DFT results

We ran GGA-PBEsol on a zinc-on-indium substitution (Zn_In) (site 1 of 2) in AlGa2In2As5 [Cm] (1 of 6 replaced) and found that its substitution energy E_sub is 0.3 eV.